First-principles data

ZrGa8C7 (R-3m), (0001) surface
functional: r2SCAN
remark: on the second side of (0001), next to C and Ga
kinetic barrier to dissociative adsorption of H2 gas with the r2SCAN meta-GGA: 1.144 eV
r2SCAN dissociative adsorption energy of H2 (adjacent fragments): 0.17 eV
energy of the H2 dissociation transition state with the r2SCAN functional: 1.14 eV

Mg2ZrSn (P4/nmm, #129), (001) surface
functional: r2SCAN
remark: on the Sn side of (001), next to Sn
kinetic barrier to dissociative adsorption of H2 gas with the r2SCAN meta-GGA: 0.81 eV
energy of the H2 dissociation transition state with the r2SCAN functional: 0.81 eV
r2SCAN dissociative adsorption energy of H2 (adjacent fragments): 0.14 eV